Computed values

Compound & Symmetry & Case & experiment & Functional & Result \\
\hline
orthorhombic Al$_2$Au$_4$MgSc$_2$ & Amm2 & no spin & - & r2SCAN & volumetric mass density 9.64 g/cc; cohesive energy 4.10 eV/atom; density of states at the Fermi level 0.567 per eV per atom \\
hexagonal As$_5$VZr$_3$ & P6$_3$/mcm & - & - & r2SCAN & net magnetic moment μ 0.00 μB/atom \\
tetragonal Nb$_2$NiO$_6$ & P4$_2$/mnm & - & Nb2NiO6 (columbite-type orthorhombic, Pbcn): band gap 2.2 eV & PBEsol+DMFT at 600 K, paramagnetic & maximum root-mean-square z component of the instantaneous local moment in DMFT 1.89 μ_B; maximum single-axis long-lived local moment of the paramagnetic phase from DMFT 1.8 μ_B; DMFT band gap in the paramagnetic phase 2.8 eV \\
tetragonal Ba$_2$O$_2$Pt & I4/m & - & - & HSE06 & theoretical energy gap 0.59 eV \\